Calculated properties

At the MACE-MPA-0 (machine-learned potential) level, In2Al4P3As3 in P3m1, no. 156 shows a mean atomic volume of 24 Å³ per atom.
According to r2SCAN+rVV10, W4Se5Te3 in P3m1, no. 156 has a mean atomic volume of 22 Å³ per atom.
According to GGA-PBEsol, the rubidium gold iodide Rb2AuI in Cmcm, no. 63 has a mean atomic volume of 42 Å³ per atom.
At the GGA-PBEsol level, Co8SnGe in C2/m shows a mean atomic volume of 13 Å³ per atom.
At the GGA-PBEsol level, Ag2SnGeCl6 in R3, no. 146 shows a mean atomic volume of 26 Å³ per atom.
According to GGA-PBEsol, the indium aluminum nitride InAlN2 in Pmc21, no. 26 (biaxial ε∥ = -1.6%, (010) plane) has a mean atomic volume of 13 Å³ per atom.
According to r2SCAN+D3(BJ)-ATM, Ba4BiCl5 in Immm has a mean atomic volume of 38 Å³ per atom.
At the GGA-PBEsol level, the gallium aluminum phosphide GaAl2P3 in I-4m2, no. 119 (biaxial ε∥ = -2%, (001) plane) shows a mean atomic volume of 20 Å³ per atom.